DFT results

* YLuO3 (space group Pnma, No. 62): MACE-MPA-0 (machine-learned potential) average volume per atom 13.6 Å³/atom
* Ga2TeS (space group P-6m2, No. 187), 0% unlike-species pairs, P3m1 ordering: HSE06+D3 average volume per atom 26.3 Å³/atom
* MgHg7O8 (space group Cm, No. 8): LAK (remark: doubtful) hole eff. mass (directional harmonic avg.) 1.719 mₑ
* ScTiMn2Cu8Ga4 (space group I4/mmm): PBEsol electronic density of states near the Fermi level (within about 0.4 eV) 0.372 states/eV per atom, spin polarization near the Fermi level 7.04 %, largest single-site spin moment (m_max) 3.492 μB
* Na2VS2F (space group C2/m, No. 12): HSE06 (remark: doubtful) computed Eg 1.74 eV
* Cu2ZnGeS4 (CZGS) (space group Aem2, No. 39): PET-MAD-S 1.6 (machine-learned potential) Hill-averaged shear modulus GH 32.31 GPa, aggregate Young's modulus Y (VRH) 84.83 GPa, highest Γ-point phonon frequency of the simulation cell 372.7 cm⁻¹, energy per atom referenced to the I-42m atomic arrangement 4.403 meV/atom, Hill-averaged Poisson ratio 0.313, longitudinal acoustic velocity (polycrystalline average) 5.193 km/s
* ZrTiTe4 (space group P2/m, No. 10), -2.4% (100) biaxial strain: rev-vdW-DF2 computed Eg 0.00 eV
* InCoI3 (space group C2/m): r2SCAN+rVV10 mass per unit volume 4.900 g/cm³, average nearest-neighbor distance ⟨dNN⟩ 2.712 Å, length of lattice vector a 13.01 Å, cell length b 10.36 Å, c-axis lattice parameter 5.579 Å, β (conventional cell) 90.94 °
* Li2CaPbCl6 (space group R3, No. 146): HSE06 length of lattice vector a 6.819 Å, c-axis lattice parameter 18.32 Å, mass per unit volume 3.199 g/cm³, average nearest-neighbor distance ⟨dNN⟩ 2.556 Å, shortest Cl–neighbor distance in the first coordination shell 2.451 Å, longest Cl–X distance (X = first-shell neighbor) 2.906 Å
* PdCo2Sn2 (space group Pmma, No. 51): PBEsol ΔHf -0.26 eV atom⁻¹
* La2YAlO6 (space group R-3, No. 148): SevenNet-0 (machine-learned potential) ΔHf -3.35 eV atom⁻¹
* CaAu5Si2 (space group Immm), +1% uniaxial strain along [010]: PET-MAD-S 1.6 (machine-learned potential) average volume per atom 19.1 Å³/atom
* NbWMoS6 (space group Cm, No. 8): GFN1-xTB (tight binding) (remark: doubtful: it relaxed to a cell whose proportions differ from the given one's by over 8%) electronic density of states near the Fermi level (within about 0.2 eV) 0.690 states/eV per atom
* SiGe (space group P63mc, No. 186): GFN1-xTB (tight binding) average volume per atom 23.1 Å³/atom
* HfZr6In (space group Cmmm, No. 65), P4/mmm ordered phase: r²SCAN length of lattice vector a 6.329 Å, cell length b 6.331 Å, c-axis lattice parameter 9.128 Å, mass per unit volume 7.634 g/cm³, average nearest-neighbor distance ⟨dNN⟩ 3.165 Å
* CuFeBr2I2 (space group P1), -2% biaxial strain in the (010) plane: SCAN0 computed Eg 2.91 eV
* Ge4SeSTe2 (space group I-4): r²SCAN ΔHf 0.17 eV atom⁻¹
* Tl2SnF6 (space group Fm-3m, No. 225): PBEsol ΔHf -2.20 eV atom⁻¹
* TiNb3Co8Al4 (space group Pm-3m, No. 221): PBEsol length of lattice vector a 5.860 Å, mass per unit volume 7.476 g/cm³, average nearest-neighbor distance ⟨dNN⟩ 2.531 Å
* Ge4Si7C (space group P3m1, No. 156), +0.75% (0001) biaxial strain: r²SCAN average volume per atom 19.6 Å³/atom
* Zn2GaMg (space group Pmma, No. 51), -1% [001] uniaxial strain: r²SCAN computed Eg 0.00 eV
* PbZnSe2 (space group Pmc21, No. 26): SCAN0 computed direct gap Eg,dir 3.149 eV, median of the energy distribution of optical transitions 5.894 eV
* Ge3Te4 (space group R-3m, No. 166), at a pressure of 4 GPa: MS0 electronic density of states near the Fermi level (within about 0.2 eV) 0.487 states/eV per atom
* La3GdIn4 (space group P4/mmm, No. 123): PET-OMat-S (machine-learned potential) ΔHf -0.52 eV atom⁻¹
* Sc7Ni2Te2 (space group Imm2, No. 44), +3% [100] uniaxial strain: SevenNet-l3i5 (machine-learned potential) average volume per atom 21.6 Å³/atom
* MnGe2 (space group C2/m, No. 12): PET-OMat-S (machine-learned potential) average volume per atom 14.9 Å³/atom
* Sr4CuAuSb2 (space group P4/mmm, No. 123): r²SCAN average volume per atom 30.5 Å³/atom
* Ga5ScN6 (space group Pmm2, No. 25): PBEsol wavenumber of the lowest-lying optical phonon at the Brillouin zone centre (negative if imaginary) 93.74 cm⁻¹, mean clamped-ion dielectric constant 6.199, direction-averaged n(0) 2.490
* Ti2V2Si2C (space group Cm, No. 8), at a pressure of 12 GPa: PET-OMAD-S (machine-learned potential) average volume per atom 12.1 Å³/atom
* Mo2V2STe7 (space group P3m1, No. 156), +1% [0001] uniaxial strain: HSE06+D3(BJ) computed Eg 0.00 eV
* K2NaP (space group P63/mmc, No. 194): SevenNet-0 (machine-learned potential) K0 19 GPa
* CsInCdCl6 (space group P312): PET-OMAD-S (machine-learned potential) wavenumber of the lowest-lying optical phonon at the Brillouin zone centre (negative if imaginary) 41.03 cm⁻¹